{"compound": "MgO", "space_group": "Fm-3m", "system": "in shear on (111) along [11-2], other stresses relaxed", "method": "r2SCAN", "remark": "past the first instability in r2SCAN", "shortest interatomic distance d(Mg–O) at the highest stress for pairs that were neighbours before straining [Å]": 1.86, "max. Mg-O interatomic distance at max. stress (zero-strain neighbor list) [Å]": 2.44}
{"compound": "gaseous [Mg(OtBu)2]2", "method": "PBE0-D3(BJ)", "shortest Mg–O bond distance between the central atom and a ligand [Å]": 1.775, "r_max(Mg–O), central atom to ligand [Å]": 1.936, "IAO partial charge of the central Mg atom [e]": 1.69, "QTAIM charge on the central Mg [e]": 1.75, "separation of the two central atoms [Å]": 2.855}
{"compound": "gaseous [Mg(OiPr)2]2", "method": "PBE0-D3(BJ)", "shortest Mg–O bond distance between the central atom and a ligand [Å]": 1.778, "r_max(Mg–O), central atom to ligand [Å]": 1.933, "IAO partial charge of the central Mg atom [e]": 1.69, "QTAIM charge on the central Mg [e]": 1.75, "separation of the two central atoms [Å]": 2.864}
{"compound": "gaseous Mg(acac)2(OMe2)", "system": "acac: acetylacetonato", "method": "PBE0-D3(BJ)", "shortest Mg–O bond distance between the central atom and a ligand [Å]": 1.976, "r_max(Mg–O), central atom to ligand [Å]": 2.124, "IAO partial charge of the central Mg atom [e]": 1.65, "QTAIM charge on the central Mg [e]": 1.78}